{"compound": "KHBrI", "space_group": "No. 6", "method": "DFT-PBEsol", "volume [Å³/atom]": 37.2}
{"compound": "La2AgCu", "space_group": "Amm2", "method": "hybrid DFT (HSE06)", "lowest optical phonon at the zone centre (negative if imaginary) [cm⁻¹]": 65.65}
{"compound": "cesium potassium lithium antimonide (CsKLiSb)", "space_group": "No. 160", "method": "hybrid DFT (HSE06)", "density [g/cm³]": 2.919, "mean distance to the nearest neighbour [Å]": 3.334, "lattice constant a [Å]": 5.236, "mean distance from the Sb site to its 3 nearest neighbours [Å]": 3.023}
{"compound": "KRbCu2ZrTe4", "space_group": "No. 3", "method": "SG4", "mean electron effective mass [m_e]": 0.52}